{"formula": "BaGe3Si", "sg": "I4mm", "xc": "r2SCAN", "formation energy [eV per atom]": -0.18}
{"formula": "Y2Sc2Se3S", "sg": "Pm", "xc": "HSE06", "formation energy [eV per atom]": -1.96}
{"formula": "Hg3Mg3S5Te", "sg": "P3m1", "xc": "MACE-MPA-0 (machine-learned potential)", "formation energy [eV per atom]": -0.75}
{"formula": "LiAuP2", "sg": "Cm", "xc": "PBEsol", "formation energy [eV per atom]": -0.31}
{"formula": "half-Heusler TiIrSb", "xc": "PBEsol", "formation energy [eV per atom]": -0.79}
{"formula": "Cr6N", "sg": "P-31m", "xc": "r²SCAN+rVV10", "formation energy [eV per atom]": 0.22}
{"formula": "W2IrCo", "sg": "I4/mmm", "xc": "TPSS", "remark": "doubtful: it includes the strain energy of another functional's geometry", "formation energy [eV per atom]": -0.10}
{"formula": "YAlSbAsO8", "sg": "I-4m2", "xc": "r2SCAN", "formation energy [eV per atom]": -2.15}
{"formula": "Zr4BN3", "sg": "Pm-3m", "xc": "r2SCAN", "formation energy [eV per atom]": -1.67}
{"formula": "YScCSe", "sg": "P-3m1", "xc": "HSE06", "formation energy [eV per atom]": -1.35}
{"formula": "Sn2HgO2Cl2", "sg": "C2/m", "xc": "r²SCAN+rVV10", "formation energy [eV per atom]": -1.11}
{"formula": "Y2Ag2Se3S", "sg": "Cm", "xc": "LDA", "formation energy [eV per atom]": -1.29}